Relaxed structures from a DFT study of interstitial Li at the threading mixed (a+c) dislocation in AlN (P63mc)

They can include metastable forms and reference structures, such as a clean host or a free molecule. Learned potentials proposed many of the starting structures, and made any amorphous part.

The defect in the dipole's cell (Al336LiN336, charge -2, net moment 1 μB), relaxed in r2SCAN:
673
Lattice="18.421 -18.8895 1.8583 18.7425 18.8895 -2.6399 0 0 9.9566" pbc="T T T"
N 22.907 11.65 -1.534
Al 27.488 7.223 -1.42
N 16.741 11.723 -1.439
N 19.852 11.689 -1.402
Al 25.941 9.847 -1.268
N 21.593 14.37 -1.252
N 15.459 14.449 -1.193
N 18.537 14.412 -1.189
Al 26.075 4.564 -1.066
Al 24.439 7.198 -1.087
Al 13.504 9.943 -1.139
Al 15.111 7.206 -0.994
Al 22.881 9.865 -0.993
Al 24.47 12.516 -1.008
Al 23.038 4.512 -0.859
Al 18.262 7.21 -0.881
Al 21.371 7.195 -0.912
Al 16.666 9.911 -0.921
Al 19.794 9.889 -0.877
Al 15.175 12.625 -0.857
N 20.42 17.097 -0.936
N 17.345 17.155 -0.895
Al 27.897 1.991 -0.808
Al 16.831 4.517 -0.802
Al 19.957 4.515 -0.779
Al 18.319 12.595 -0.754
Al 21.42 12.565 -0.8
Al 24.847 1.836 -0.713
Al 34.518 0.998 -0.584
Al 31.429 1.184 -0.646
Al 18.673 1.82 -0.593
Al 21.764 1.814 -0.629
Al 17.028 15.33 -0.501
Al 20.109 15.282 -0.532
N 31.817 4.626 -0.349
Al 18.926 18.008 -0.226
Al 9.443 0.455 -0.068
Al 33.383 3.689 -0.104
N 30.44 -4.332 -0.036
Al 28.653 -3.512 -0.038
N 7.093 4.408 -0.013
Al 6.559 0.778 0.066
Al 3.506 0.867 0.084
Al 13.174 -3.683 0.233
N 28.999 4.592 0.323
N 8.827 7.086 0.293
Al 5.428 3.535 0.395
N 10.393 9.891 0.434
Al 30.367 -6.173 0.499
N 10.376 4.266 0.482
N 27.44 7.234 0.455
N 8.726 -4.672 0.64
Al 8.62 3.435 0.605
N 25.901 9.874 0.615
Al 11.765 -6.378 0.708
Al 7.188 6.204 0.696
N 11.963 7.113 0.65
N 7.178 -7.282 0.797
Al 30.555 3.752 0.769
N 26.055 4.545 0.815
N 24.418 7.202 0.8
N 13.521 9.939 0.778
Al 29.019 6.362 0.866
N 15.126 7.193 0.918
N 22.857 9.882 0.898
N 24.42 12.556 0.879
Al 10.256 -9.029 0.975
Al 10.277 -3.878 1.006
N 32.706 -1.558 1.012
N 13.673 4.413 0.962
N 23.039 4.504 1.033
Al 10.36 6.128 1.039
N 18.27 7.206 1.023
N 21.366 7.197 0.983
Al 27.474 8.987 1.035
N 16.672 9.921 0.986
N 19.786 9.9 1.022
N 15.162 12.65 1.043
Al 32.343 -3.412 1.118
N 27.92 1.914 1.073
N 16.849 4.497 1.106
N 19.968 4.504 1.121
N 18.298 12.615 1.148
N 21.385 12.592 1.096
Al 8.748 -6.421 1.208
N 5.84 -4.582 1.181
N 31.371 1.427 1.233
N 24.852 1.818 1.187
Al 11.929 8.98 1.193
N 29.579 -0.615 1.283
N 34.493 1.045 1.323
N 12.495 1.616 1.327
N 15.596 1.766 1.307
N 18.688 1.803 1.309
N 21.773 1.801 1.272
Al 25.988 6.328 1.297
N 26.627 -0.842 1.419
Al 27.622 3.701 1.365
Al 13.552 6.266 1.417
Al 24.414 8.974 1.372
Al 13.492 11.802 1.38
N 20.047 15.319 1.364
N 16.946 15.361 1.385
N 7.804 -1.973 1.508
N 20.496 -0.907 1.503
N 23.57 -0.902 1.465
Al 12.152 3.447 1.537
Al 22.93 6.298 1.536
Al 15.071 9.032 1.471
N 4.746 -1.84 1.625
N 11.318 -1.331 1.633
N 14.341 -0.992 1.63
N 17.42 -0.916 1.554
Al 24.613 3.621 1.617
Al 16.71 6.319 1.599
Al 19.838 6.309 1.633
Al 18.222 9.013 1.597
Al 21.336 8.984 1.561
Al 22.918 11.645 1.555
Al 16.693 11.728 1.644
N 22.319 -14.395 1.717
N 19.202 -14.343 1.737
Al 7.395 -3.754 1.74
N 19.212 -3.614 1.731
N 22.293 -3.621 1.687
N 25.397 -3.599 1.694
Al 34.294 -0.792 1.7
Al 15.314 3.588 1.712
Al 21.546 3.607 1.735
Al 19.835 11.683 1.677
N 18.88 18.05 1.669
Al 31.328 -0.55 1.802
N 9.414 0.485 1.794
Al 26.451 0.976 1.839
Al 18.445 3.615 1.766
N 33.363 3.792 1.773
Al 21.562 14.352 1.831
Al 15.247 14.472 1.765
N 16.138 -14.281 1.889
N 20.919 -11.696 1.869
N 24.067 -11.75 1.923
N 19.412 -9.001 1.946
N 22.529 -9.033 1.915
N 17.825 -6.313 1.947
N 20.914 -6.325 1.85
N 24.034 -6.337 1.871
N 16.157 -3.633 1.853
N 28.571 -3.519 1.858
Al 23.36 0.912 1.901
Al 29.509 1.229 1.869
Al 18.466 14.391 1.879
Al 18.854 -17.977 1.981
N 17.82 -11.655 1.968
N 25.673 -9.051 2.028
N 27.184 -6.31 2.012
Al 4.415 -3.648 2.004
N 6.566 0.816 1.955
Al 14.12 0.839 2.005
N 3.521 0.894 1.982
Al 17.187 0.901 1.979
Al 20.27 0.906 1.951
N 16.329 -8.988 2.122
N 13.146 -3.758 2.098
Al 22.076 -1.804 2.142
Al 25.164 -1.776 2.122
Al 28.245 -1.673 2.077
Al 32.994 2.008 2.082
Al 20.381 17.072 2.138
Al 20.726 -15.3 2.227
N 14.751 -11.625 2.239
N 14.769 -6.344 2.178
Al 18.998 -1.803 2.187
Al 11.173 0.526 2.179
Al 17.3 17.122 2.18
Al 17.652 -15.259 2.311
Al 20.781 -4.513 2.346
Al 23.881 -4.507 2.339
Al 15.935 -1.823 2.273
Al 9.488 -1.483 2.338
Al 6.354 -1.019 2.293
N 5.449 3.567 2.302
Al 22.462 -12.624 2.423
N 13.259 -8.98 2.441
N 30.395 -6.21 2.387
Al 17.721 -4.51 2.438
Al 27.01 -4.454 2.397
Al 12.895 -1.969 2.394
Al 3.259 -0.927 2.362
Al 19.36 -12.589 2.452
Al 20.967 -9.912 2.501
Al 24.089 -9.941 2.539
Al 19.388 -7.209 2.508
Al 22.485 -7.222 2.466
N 8.633 3.436 2.495
N 30.418 3.776 2.547
Al 16.301 -12.552 2.639
Al 17.886 -9.891 2.611
Al 25.624 -7.212 2.558
N 11.713 -6.346 2.586
Al 14.71 -4.556 2.647
N 7.212 6.214 2.606
N 11.714 -11.609 2.651
Al 27.235 -9.953 2.733
Al 16.333 -7.212 2.683
Al 8.193 1.595 2.656
Al 5.113 1.74 2.669
Al 2.028 1.796 2.682
N 28.943 6.386 2.74
Al 28.786 -7.13 2.832
N 10.149 -3.663 2.776
Al 31.962 4.655 2.81
Al 14.827 -9.872 2.87
N 10.204 -9.002 2.854
Al 30.288 -4.342 2.916
N 27.42 8.983 2.918
Al 13.271 -12.528 3.008
Al 13.291 -7.219 3.006
N 32.135 -3.488 3.005
Al 7.093 4.372 3.05
N 10.415 6.122 2.962
N 8.692 -6.366 3.085
Al 11.705 -4.561 3.105
N 11.967 8.962 3.109
N 27.511 3.644 3.227
N 25.929 6.305 3.185
Al 11.784 -9.873 3.259
N 13.581 6.247 3.327
N 24.374 8.961 3.261
N 13.519 11.844 3.294
N 12.139 3.451 3.431
Al 29.044 4.642 3.414
N 22.887 6.278 3.431
Al 8.797 7.083 3.356
N 15.09 9.034 3.379
N 22.905 11.65 3.445
Al 10.264 -7.259 3.451
N 24.539 3.591 3.507
N 16.706 6.306 3.503
N 19.813 6.295 3.533
N 18.222 9.013 3.5
N 21.318 8.978 3.457
Al 10.358 9.909 3.503
N 7.293 -3.668 3.605
N 34.243 -0.775 3.581
N 15.294 3.565 3.619
N 21.492 3.58 3.634
Al 10.418 4.303 3.566
Al 27.482 7.236 3.564
N 19.846 11.692 3.576
N 16.714 11.752 3.551
N 31.324 -0.528 3.656
N 26.387 0.956 3.741
N 29.442 1.162 3.72
N 18.408 3.591 3.67
Al 11.945 7.139 3.711
Al 25.938 9.85 3.709
N 21.592 14.37 3.723
N 15.405 14.546 3.708
Al 8.844 -4.632 3.758
N 23.298 0.881 3.802
Al 13.484 9.987 3.824
N 18.534 14.412 3.777
N 18.861 -17.948 3.882
Al 7.226 -7.269 3.894
N 4.344 -3.602 3.894
N 28.133 -1.704 3.938
N 14.093 0.803 3.9
N 17.147 0.868 3.878
N 20.218 0.875 3.852
Al 26.067 4.561 3.912
Al 24.436 7.199 3.891
N 22.015 -1.835 4.043
N 25.09 -1.807 4.024
N 32.991 2.048 3.958
Al 13.65 4.462 4.022
Al 15.105 7.22 3.979
Al 22.879 9.865 3.984
Al 24.468 12.517 3.969
N 20.425 17.098 4.038
N 20.742 -15.275 4.129
N 18.946 -1.836 4.085
Al 32.623 -1.678 4.092
N 11.153 0.555 4.053
Al 23.032 4.515 4.12
Al 18.257 7.217 4.096
Al 21.368 7.197 4.066
Al 16.651 9.931 4.054
Al 19.79 9.891 4.1
Al 15.14 12.71 4.093
N 17.364 17.161 4.081
N 17.658 -15.227 4.205
N 20.724 -4.541 4.244
N 23.793 -4.543 4.239
N 15.889 -1.862 4.169
N 9.432 -1.38 4.239
N 6.298 -0.965 4.194
Al 27.9 1.982 4.192
Al 16.828 4.522 4.175
Al 19.953 4.518 4.199
Al 18.314 12.601 4.222
Al 21.417 12.565 4.177
N 19.36 -12.569 4.348
N 22.472 -12.606 4.325
Al 5.848 -4.604 4.279
N 17.668 -4.538 4.33
N 26.815 -4.533 4.268
N 12.874 -2.023 4.272
N 3.207 -0.88 4.261
Al 24.827 1.846 4.274
N 20.957 -9.909 4.399
N 24.09 -9.946 4.445
N 19.354 -7.22 4.403
N 22.457 -7.24 4.368
Al 29.566 -0.628 4.407
Al 34.461 0.98 4.372
Al 31.279 1.322 4.413
Al 12.497 1.686 4.397
Al 15.581 1.8 4.381
Al 18.668 1.822 4.385
Al 21.753 1.818 4.352
Al 17.039 15.339 4.443
Al 20.112 15.284 4.439
N 16.291 -12.517 4.525
N 17.865 -9.88 4.502
N 25.601 -7.249 4.467
N 14.644 -4.588 4.53
Al 23.545 -0.881 4.548
Al 26.603 -0.804 4.509
N 8.144 1.657 4.546
Al 17.363 -17.039 4.609
N 27.252 -9.981 4.648
N 16.289 -7.218 4.57
N 29.826 -4.436 4.639
Al 7.749 -2.047 4.606
Al 17.405 -0.891 4.633
Al 20.476 -0.888 4.583
N 1.989 1.839 4.58
N 5.075 1.786 4.567
N 28.776 -7.19 4.745
Al 4.709 -1.871 4.703
Al 11.288 -1.209 4.729
Al 14.329 -0.947 4.706
N 31.938 4.781 4.655
Al 19.232 -14.38 4.82
Al 22.335 -14.425 4.792
N 14.796 -9.853 4.753
Al 19.196 -3.597 4.812
Al 22.255 -3.604 4.768
Al 25.306 -3.582 4.794
Al 28.259 -3.496 4.794
Al 18.939 18.012 4.751
N 13.247 -12.47 4.88
Al 20.933 -11.71 4.947
N 13.234 -7.236 4.888
Al 20.907 -6.312 4.927
Al 24.012 -6.319 4.94
Al 16.157 -3.606 4.939
Al 9.441 0.454 4.911
Al 33.386 3.701 4.89
Al 16.192 -14.318 4.983
Al 24.061 -11.759 4.992
Al 19.427 -8.999 5.028
Al 22.526 -9.03 4.99
Al 17.834 -6.298 5.03
N 11.619 -4.636 4.971
Al 6.556 0.777 5.043
N 7.092 4.408 4.965
Al 17.857 -11.669 5.057
N 11.737 -9.872 5.138
Al 25.654 -9.044 5.097
Al 27.143 -6.261 5.086
Al 3.498 0.865 5.06
Al 16.363 -8.98 5.21
Al 13.173 -3.681 5.21
Al 14.816 -11.623 5.326
N 10.205 -7.281 5.329
Al 14.793 -6.323 5.271
N 28.941 4.721 5.261
N 8.829 7.087 5.274
Al 5.427 3.534 5.373
N 27.427 7.272 5.444
N 10.397 9.898 5.42
Al 13.307 -8.988 5.535
Al 30.279 -6.021 5.506
Al 30.535 3.864 5.471
N 10.377 4.266 5.46
N 8.725 -4.672 5.617
Al 8.62 3.435 5.583
N 11.964 7.113 5.629
N 25.894 9.887 5.594
Al 11.779 -11.627 5.749
Al 11.765 -6.377 5.685
Al 7.189 6.204 5.675
N 13.539 9.926 5.741
N 7.177 -7.28 5.774
N 26.046 4.56 5.792
N 24.411 7.209 5.777
Al 10.253 -9.025 5.949
N 13.673 4.413 5.939
Al 29.014 6.426 5.855
N 15.129 7.188 5.893
N 22.855 9.883 5.876
N 24.421 12.56 5.857
Al 10.277 -3.878 5.981
N 32.743 -1.567 6
N 23.038 4.506 6.013
Al 10.361 6.129 6.017
N 18.27 7.204 6
N 21.366 7.196 5.962
Al 27.468 9.015 6.018
N 16.675 9.917 5.962
N 19.789 9.896 6
N 15.199 12.695 6.015
Li 30.067 -3.098 6.078
N 28.001 1.966 6.082
N 16.849 4.495 6.083
N 19.968 4.504 6.099
N 18.318 12.615 6.127
N 21.392 12.592 6.074
Al 8.747 -6.421 6.185
N 5.839 -4.581 6.158
N 29.658 -0.953 6.206
N 24.864 1.832 6.171
Al 11.937 8.982 6.164
N 34.547 1.044 6.269
N 31.483 1.216 6.335
N 12.496 1.616 6.305
N 15.597 1.767 6.285
N 18.689 1.803 6.287
N 21.776 1.802 6.252
Al 27.639 3.76 6.322
Al 25.984 6.341 6.271
Al 13.549 11.755 6.345
N 20.094 15.323 6.338
N 23.559 -0.897 6.445
N 26.606 -0.793 6.4
Al 13.553 6.264 6.395
Al 15.081 9.019 6.448
Al 24.412 8.978 6.35
N 17.081 15.37 6.351
N 17.326 -17 6.5
Al 32.496 -3.333 6.512
N 7.805 -1.973 6.484
N 17.418 -0.915 6.532
N 20.491 -0.906 6.482
Al 12.152 3.447 6.515
Al 22.93 6.299 6.515
Al 21.338 8.982 6.54
Al 22.923 11.644 6.533
N 28.232 -3.411 6.636
N 4.747 -1.839 6.602
N 11.318 -1.329 6.611
N 14.341 -0.99 6.608
Al 24.616 3.629 6.597
Al 16.712 6.316 6.576
Al 19.839 6.308 6.611
Al 18.227 9.008 6.574
Al 16.714 11.716 6.607
N 18.913 18.059 6.649
N 22.318 -14.397 6.696
N 19.201 -14.348 6.715
Al 7.395 -3.753 6.717
N 19.205 -3.613 6.71
N 22.268 -3.621 6.67
N 25.326 -3.6 6.696
Al 34.321 -0.773 6.656
Al 15.315 3.588 6.691
Al 18.445 3.615 6.745
Al 21.547 3.608 6.714
Al 19.848 11.675 6.656
N 20.919 -11.699 6.847
N 20.91 -6.326 6.829
N 24.024 -6.339 6.848
N 16.155 -3.63 6.831
Al 31.299 -0.587 6.788
N 9.414 0.485 6.773
Al 26.507 1.014 6.803
N 33.369 3.744 6.763
Al 21.59 14.349 6.81
N 16.148 -14.278 6.869
N 24.067 -11.751 6.902
N 17.825 -11.652 6.948
N 19.415 -9.001 6.925
N 22.528 -9.037 6.894
N 17.827 -6.308 6.925
N 6.567 0.816 6.933
Al 20.273 0.906 6.931
Al 23.373 0.916 6.878
Al 15.527 14.449 6.88
Al 18.549 14.386 6.863
Al 18.835 -17.981 6.956
N 25.674 -9.052 7.008
N 27.177 -6.292 7.005
Al 4.416 -3.648 6.98
Al 14.12 0.84 6.984
N 3.526 0.895 6.959
Al 17.187 0.901 6.958
Al 29.782 1.826 6.973
Al 33.058 1.942 7.033
N 16.339 -8.973 7.099
N 13.147 -3.754 7.076
Al 22.072 -1.803 7.123
Al 25.162 -1.765 7.093
Al 28.199 -1.664 7.05
Al 20.404 17.072 7.118
Al 20.723 -15.303 7.205
N 14.775 -11.58 7.211
N 14.771 -6.338 7.155
Al 18.996 -1.802 7.167
Al 11.173 0.526 7.156
Al 17.347 17.13 7.155
Al 17.649 -15.268 7.287
Al 20.77 -4.514 7.328
Al 23.852 -4.511 7.327
Al 15.934 -1.822 7.252
Al 9.491 -1.487 7.316
Al 6.356 -1.019 7.27
Al 3.263 -0.926 7.339
N 5.45 3.569 7.281
N 30.362 3.674 7.335
Al 19.36 -12.592 7.43
Al 22.462 -12.626 7.402
N 13.265 -8.963 7.419
Al 22.481 -7.226 7.443
Al 17.718 -4.508 7.417
Al 26.994 -4.43 7.409
Al 12.895 -1.966 7.372
Al 20.967 -9.914 7.479
Al 24.09 -9.941 7.517
Al 19.386 -7.209 7.486
Al 25.624 -7.21 7.527
N 30.439 -6.197 7.47
N 8.634 3.437 7.473
Al 16.301 -12.546 7.612
N 11.721 -11.57 7.63
Al 17.887 -9.889 7.589
N 11.714 -6.338 7.564
Al 14.71 -4.551 7.625
Al 8.194 1.596 7.634
Al 5.116 1.741 7.647
N 7.214 6.218 7.584
Al 27.239 -9.949 7.71
Al 16.336 -7.204 7.661
Al 2.037 1.798 7.66
Al 31.915 4.556 7.722
N 28.959 6.349 7.739
N 10.2 -8.986 7.83
Al 28.806 -7.114 7.803
N 10.15 -3.657 7.751
Al 14.839 -9.847 7.85
N 10.415 6.123 7.94
N 27.425 8.977 7.9
Al 13.299 -12.442 8.011
Al 13.294 -7.206 7.984
Al 7.094 4.374 8.028
N 8.691 -6.359 8.064
Al 11.706 -4.554 8.082
Al 30.907 -4.362 8.101
N 11.976 8.958 8.083
Al 11.784 -9.843 8.235
N 27.528 3.661 8.205
N 25.929 6.305 8.158
N 24.376 8.961 8.239
N 13.583 6.243 8.306
Al 8.799 7.087 8.334
N 13.589 11.766 8.258
Al 10.264 -7.247 8.429
N 32.594 -3.316 8.403
N 12.139 3.451 8.409
Al 29.098 4.596 8.413
N 22.89 6.277 8.41
N 15.105 9.011 8.361
N 21.321 8.976 8.436
N 24.55 3.588 8.489
Al 10.417 4.302 8.544
N 16.712 6.298 8.482
N 19.817 6.29 8.511
N 18.232 9.003 8.477
Al 10.37 9.908 8.478
N 7.299 -3.664 8.583
N 34.325 -0.712 8.551
N 15.295 3.563 8.598
N 18.412 3.588 8.649
N 21.498 3.578 8.613
Al 8.848 -4.627 8.736
N 31.335 -0.586 8.669
N 26.424 0.943 8.708
Al 11.946 7.134 8.689
N 20.226 0.873 8.831
N 23.314 0.877 8.78
N 29.567 1.318 8.768
N 18.877 -17.946 8.857
Al 7.225 -7.261 8.873
N 4.36 -3.599 8.87
N 14.094 0.802 8.879
N 17.151 0.866 8.857
N 33.041 2.027 8.921
N 22.037 -1.836 9.024
N 25.136 -1.807 8.999
N 28.242 -1.719 8.974
N 11.155 0.554 9.031
Al 13.651 4.46 9.001
N 20.745 -15.273 9.107
N 15.892 -1.863 9.148
N 18.955 -1.837 9.065
Al 32.759 -1.591 9.088
N 17.663 -15.227 9.183
N 20.747 -4.538 9.226
N 23.865 -4.536 9.231
N 9.434 -1.38 9.218
N 6.303 -0.963 9.172
N 3.221 -0.877 9.238
N 19.359 -12.568 9.327
N 22.473 -12.603 9.304
N 22.468 -7.234 9.347
Al 5.856 -4.603 9.258
N 17.675 -4.54 9.31
N 27.068 -4.475 9.34
N 12.875 -2.024 9.251
N 20.958 -9.906 9.378
N 24.095 -9.939 9.424
N 19.357 -7.219 9.382
N 25.623 -7.23 9.441
Al 29.596 -0.559 9.358
Al 12.499 1.685 9.375
Al 15.583 1.797 9.36
N 16.282 -12.528 9.501
N 17.862 -9.883 9.481
N 14.646 -4.59 9.509
Al 23.573 -0.887 9.523
Al 26.652 -0.827 9.487
N 8.146 1.659 9.524
N 5.08 1.788 9.546
Al 17.385 -17.039 9.581
N 27.259 -9.969 9.627
N 16.287 -7.224 9.55
Al 7.752 -2.046 9.586
Al 17.41 -0.893 9.611
Al 20.488 -0.891 9.56
N 2.001 1.843 9.559
N 14.789 -9.873 9.738
N 28.814 -7.165 9.717
Al 22.293 -3.605 9.745
Al 4.718 -1.87 9.681
Al 11.29 -1.21 9.708
Al 14.331 -0.949 9.685
Al 19.234 -14.379 9.798
Al 22.337 -14.422 9.77
Al 19.208 -3.599 9.79
Al 25.42 -3.576 9.756
N 13.232 -12.52 9.888
Al 20.932 -11.708 9.925
N 13.233 -7.24 9.868
Al 20.912 -6.313 9.907
Al 24.026 -6.317 9.922
N 11.618 -4.637 9.949
Al 16.16 -3.608 9.918
Al 16.186 -14.331 9.958
Al 24.063 -11.755 9.971
Al 17.851 -11.674 10.032
Al 19.425 -9 10.006
Al 22.527 -9.027 9.968
Al 17.834 -6.302 10.01
N 11.735 -9.881 10.117
Al 25.66 -9.036 10.075
Al 27.173 -6.27 10.067
Al 16.357 -8.989 10.191
Al 14.806 -11.651 10.314
N 10.205 -7.284 10.308
Al 14.792 -6.326 10.251
Al 13.305 -8.994 10.515
Al 11.781 -11.635 10.735
N 17.353 -16.987 11.483
